Calculated properties

Compound, Space group, System, Functional, Remark, Result
Mg3ZnO4 (magnesium zinc oxide), P4/mmm, "Al substitutional on Zn, at the allowed chemical potentials that minimize its formation energy", r²SCAN with HSE06 band edges, -, formation energy at the VBM for charge state +1 -2.39 eV; formation energy at the VBM for charge state 0 2.10 eV
MgCd2Se2S, Cmc21, "Mg vacancy, at the allowed chemical potentials that minimize its formation energy", r²SCAN+rVV10 with HSE06 band edges, -, formation energy at the VBM for charge state -2 4.31 eV
antifluorite Na2S, -, "Br substitutional on S, at the allowed chemical potentials that minimize its formation energy", r²SCAN with HSE06 band edges, -, formation energy at the VBM for charge state +1 -2.49 eV; formation energy at the VBM for charge state 0 0.93 eV
Ba8In8O19, Cm, "O vacancy, site 4b at 0.22 0.11 0.26, in the growth that favours it most", r²SCAN with HSE06 band edges, "further charges may be stable; Its formation energy is below zero at every Fermi level, so either the crystal takes up this defect in bulk, or a competing phase that would limit it isn't listed", formation energy at the VBM for charge state +2 -1.34 eV; formation energy at the VBM for charge state +1 -1.04 eV; formation energy at the VBM for charge state 0 -0.12 eV; formation energy at the VBM for charge state -1 2.26 eV; formation energy at the VBM for charge state -2 4.50 eV